DFT results

W4ReMo3Sn4 [Amm2], +1.5% biaxial strain in the (100) plane; r2SCAN; maximum first-shell bond length around rhenium 3.191 Å; εzz (z normal to the (100) plane) -0.947 %